Calculated properties

- Pb4GeSn3 (P-43m): mBEEF formation enthalpy 0.11 eV per atom
- TaMn4Ru (F-43m), -1% biaxial strain in the (111) plane: PBEsol DOS near E_F (about ±0.2 eV) 0.937 states/eV per atom, E_strain 4.057 meV per atom, average in-plane stress (σ_xx + σ_yy)/2 (tensile > 0) -5.518 GPa